Within HSE06 on r2SCAN geometries, a Zn atom (bonded to 4 O; 4.00 Å from the defect) at an O vacancy holding two H (charge +2; as one H on metal and a hydroxyl; the missing O was bonded to 2 In, 1 Ga and 1 Zn; nearest metals In at 2.0 Å, Zn at 2.1 Å, Ga at 2.3 Å, In at 2.8 Å and Zn at 3.2 Å) in InGaZnO$_{4}$ in the amorphous phase (remark: such values missed their lab check; a learned potential made the glass; the sign means little, as η is near 1) is found to have a ⁶⁷Zn quadrupole coupling constant (C_Q) of -18.6 MHz.